At the DFT (r2SCAN) level, a defect pair of magnesium incorporated on the boron sublattice and hydrogen at an interstitial site in h-boron nitride (space group P6₃/mmc, no. 194) (at the measured lattice, charge +1, C1 but nearly Cs symmetry) shows a d(H–N) at the defect of 1.017 Å, a H···A distance (A = nearest acceptor faced by the defect H, here N) of 2.192 Å and a net spin magnetic moment of 1 μ_B.